Simulation summary

compound; space group; functional; formation energy [eV/atom]
RbInW2O8; P-3m1; r²SCAN; -2.2
AuAlTe2; I-42d; optB86b-vdW; -0.2
K2Ti2F4Br3Cl; I4mm; SevenNet-0 (machine-learned potential); -2.4
Ti4CuZn; P4/mmm; PET-OMat-S (machine-learned potential); -0.1